HSE06+BSE predicts that LiLa2NbO6 [R3] (remark: doubtful) has a binding energy of the lowest direct exciton of 0.843 eV, an energy of the lowest bright exciton of 4.387 eV and a refractive index at 589 nm with excitons of 2.281.

HSE06 predicts that Al2InGaNSb3 [Amm2, no. 38] has a volume of 27.4 Å³/atom.

r2SCAN gives rhombohedral ordered In$_{0.75}$Ga$_{0.25}$P$_{0.5}$Sb$_{0.5}$ [R3m, rhombohedral] (+3.6% biaxial strain in (0001), no Poisson relaxation) a lowest optical phonon at the zone centre (negative if imaginary) of 34.35 cm⁻¹.

PBEsol predicts that monoclinic ordered Cs$_{0.25}$Rb$_{0.75}$I$_{2}$ [Cm, monoclinic] (remark: doubtful) has a mean electron effective mass of 0.27 m_e.